## AgAu₂Ba₆Pd (space group R3, no. 146), V_Au× (next to 1 Ag and 6 Ba), 30-atom supercell
r²SCAN results
density of states N(E) averaged over approximately EF ± 0.4 eV: 0.720 states/eV per atom

## PtIn5 (space group P21/m), (100) surface, 12.5 Å film
BEEF-vdW results
density of states N(E) averaged over approximately EF ± 0.4 eV: 0.438 states/eV per atom

## AuNi₆Zn₅ (space group P2/m, no. 10), Au_Ni× (next to 2 Au, 4 Ni and 6 Zn), 24-atom supercell
LDA results
density of states N(E) averaged over approximately EF ± 0.4 eV: 0.398 states/eV per atom

## InPd₆Ti (space group P4/mmm, no. 123)
r²SCAN results
density of states N(E) averaged over approximately EF ± 0.4 eV: 0.471 states/eV per atom

## Al₂Ga₆N₇P (space group P3m1, no. 156)
rMS-RPBEl results
density of states N(E) averaged over approximately EF ± 0.4 eV: 0.048 states/eV per atom

## BRu (space group P6̄m2, no. 187), Zn_Ru, 5.56% Zn substitution
r²SCAN results
density of states N(E) averaged over approximately EF ± 0.4 eV: 0.304 states/eV per atom

## Au₆In (space group P4/mmm, no. 123), Cd_In, substitution level 1/4
LDA results
remark: doubtful: the k-mesh, or the interpolation on it, may be too coarse
density of states N(E) averaged over approximately EF ± 0.4 eV: 0.303 states/eV per atom

## VPtSe4 (space group C2/m)
rVV10 results
density of states N(E) averaged over approximately EF ± 0.4 eV: 0.479 states/eV per atom
spin polarization near EF: 50.66 %
maximum atom-resolved spin moment: 1.129 μB